{"compound": "Ca2Pt2Al3Sn", "space_group": "#8", "method": "r2SCAN meta-GGA", "unscreened intraband plasma energy [eV]": 4.39, "lowest of the three principal unscreened plasma energies [eV]": 3.89, "ħω of the lowest plasmon [eV]": 14.48, "solar absorptance αs (opaque) [%]": 43, "fraction of daylight transmitted by a 10-nm-thick film [%]": 30, "energy width ΔE of the hyperbolic window [eV]": 0.00}